| Formula | Space group | System | Theory | Result |
|---|---|---|---|---|
| TaWAl6 | P4/mmm | - | DFT (r2SCAN) | near-Fermi-level density of states (DOS, window half-width ≈ 0.2 eV) 0.399 states/eV per atom |
| Zn2MgO3 | P63mc | at 6 GPa | DFT (r2SCAN) | volume per atom 11.4 A^3/atom |
| GaTiLa2O6 | P4/mmm | at 5 GPa | hybrid DFT (HSE06) | magnetization M 0.09 Bohr magnetons per atom |
| Ni2CoSi6 | Immm | +3% biaxial strain in the (001) plane | DFT (LDA) | volume per atom 12.9 A^3/atom |